Simulation summary

Cr4AlB4 [Immm], (001) surface; RPBE (remark: on the Cr side of (001), nearest to Cr); barrier to splitting adsorbed H2 in RPBE: 0.25 eV; transition-state energy for splitting H2 in RPBE: -0.18 eV; energy of H2's fragments side by side in RPBE: -0.47 eV